Calculated properties

Crystal  Symmetry  Functional  ΔH_f [eV/atom]
FeNi  Pm3̄m, #221  DFT-PBEsol  0.11
Li₂MnInF₇  Imma, #74  PBE+U  -2.91
AuBiSn₂  P3̄m1, #164  DFT-PBEsol  -0.07
1T-RhTe2  P-3m1  PBE+D3(BJ)  -0.41